Computed values

## gas-phase ion-pair formation e⁻ + AlCpH2 → AlCpH⁺ + H⁻ + e⁻
r2SCAN-D4//ωB97X-D3(BJ) results
remark: not checked against measurements
thermochemical threshold at 0 K: 7.98 eV

## the gas-phase dissociation AlF(NH2)2 → Al(NH2)2 + F
CCSD(T)//ωB97X-D3(BJ) results
remark: not checked against measurements
bond dissociation energy (BDE) at 0 K: 6.92 eV

## unpassivated, adsorbate-free Ge(001) surface, 2×1, reaction PH3(g) → PH2* + H* (dissociative adsorption; PH2 goes to the Ge atom and H to the P atom) at the two atoms of one dimer (bare Ge and bare P), 2.56 nm² simulation cell
transition-state theory on HSE06-D3(BJ)//r2SCAN+rVV10 results
remark: r2SCAN+rVV10 missed its lab check on barriers; its electronic state is in doubt
log10 r (r in s⁻¹ per free site), from the gas phase at 1 Torr and 300 °C: 2.9
log10 r (r in s⁻¹ per free site), from the gas phase at 1 Torr and 400 °C: 2.8
log10 r (r in s⁻¹ per free site), from the gas phase at 1 Torr and 500 °C: 2.8

## polar orthorhombic (Pca21) ZrO2 with Gd on 6.25% of the cation sites and compensating vacancies on 1.56% of the O sites, film orientation (001), biaxial strain -1%, one Zr30Gd2O63 SQS, switching path: uniform, via tetragonal
r2SCAN+rVV10 results
remark: this method missed its lab check; real films switch at far lower fields
intrinsic Ec from the steepest slope of the path (forward): 7.2 MV/cm
intrinsic coercive field from max. dE/dP along the path, backward switching: 5.3 MV/cm

## (110) face of bare molybdenum, ordered monolayer of the phosphonic acid C6H6F9O3P (R-PO(OH)2 → RPO3H* + ½ H2, R = 1H,1H,2H,2H-perfluorohexyl), areal density 3.58 nm⁻², 1-molecule supercell
rev-vdW-DF2 results
remark: not checked against measurements
grafting energy per molecule from the vapour onto the ungrafted surface (favourable when negative): -3.09 eV
ΔE_rxn per unit area (vs uncoated surface + gas, negative if exothermic): -11.1 eV/nm²
surface work function prior to functionalisation: 4.86 eV

## gaseous TiF2(NH2), name: amidodifluorotitanium
PBE0-D3(BJ)//ωB97X-D3(BJ) results
remark: not checked against measurements
vertical ionisation energy (VIE): 8.41 eV
adiabatic ionization energy: 8.12 eV
EA_v: 0.24 eV

## O3 W1 (P21/c, no. 14), Pb(W)
DD-RSH-CAM results
remark: this charge state isn't settled
d_min(Pb–O), q = +2: 1.98 Å
Pb off-site displacement, q = +2: 0.42 Å
d_min(Pb–O), q = -1: 2.04 Å
Pb off-site displacement, q = -1: 0.21 Å
d_min(Pb–O), q = -2: 2.03 Å
Pb off-site displacement, q = -2: 0.08 Å

## NH2/NH-terminated amorphous Si3N4 (4.3 NH2/nm², 4.3 NH/nm²), reaction N-H* + Ru(dmpd)2 → N-Ru(dmpd)* + Hdmpd (Ru(dmpd)2 = bis(2,4-dimethylpentadienyl)ruthenium) at a full inhibitor layer of acetic acid (bound by AcOH + NH2* → C2H3O2* + NH3; 4.3 per nm²), 1.16 nm² periodic slab model
HSE06-D3(BJ)//r2SCAN+rVV10 results
remark: not checked against measurements; its edge-sharing tetrahedra may be unusually reactive; one patch of a glass that a learned potential made; the slab has a lower form
net reaction energy with reactants and products at infinite separation: 1.61 eV

## α-quartz SiO2 (P3221, no. 154), N(O)–Ga(Si) complex, q = 0, S = 1, approximate C1 symmetry
PBEsol on HSE06 geometries results
remark: such values missed their lab check; not corrected for spin contamination; values under 150 MHz may be the supercell's
spin-spin contribution to the zero-field splitting D: 42241 MHz
magnitude of the zero-field splitting parameter E (spin-spin contribution only): 75 MHz

## the reaction CHCHCHCO* + O* → CCHCHCO* + OH* on Rh(111)
RPBE//rev-vdW-DF2 results
remark: not checked against measurements
ΔE_rxn (species adsorbed separately): 0.03 eV

## the gas-phase dissociative ionization e⁻ + AsS → As + S⁺ + 2 e⁻
PBE0-D3(BJ)//ωB97X-D3(BJ) results
remark: not checked against measurements
thermochemical threshold at 0 K: 14.40 eV

## amorphous phase of In-Ga-Zn-O with 2:3:1 cation stoichiometry, O atom (bonded to 2 In and 1 Ga; 3.56 Å from the defect) at interstitial H (charge +1; as a hydroxyl; nearest metals Ga at 2.6 Å, In at 2.6 Å, Ga at 2.7 Å, In at 2.8 Å and In at 3.0 Å)
r²SCAN results
remark: such values missed their lab check; a learned potential made the glass
¹⁷O quadrupolar coupling constant C_Q: 5.29 MHz
electric field gradient asymmetry parameter: 0.56